Computed values

Task: estimate the DFT (r2SCAN) result for the oxygen self-interstitial complexed with a zirconium-for-silicon substitution in alpha-quartz SiO2 (charge 0, atom: O with 1 O at 1.52 Å, 1 Si at 1.68 Å and 1 Zr at 2.17 Å, bonded to the defect's own O).
Answer: ground-state Bader charge of O -0.89 e and Bader charge difference Δq of O (defective minus pristine crystal) 0.73 e